Crystal & Space group & System & Method & Volume [Å³/atom] \\
\hline
ordered In₀.₇₅Al₀.₂₅As₀.₅Sb₀.₅ & Pmm2 & +2% strain applied along the [010] axis & DFT (LDA) & 29.4 \\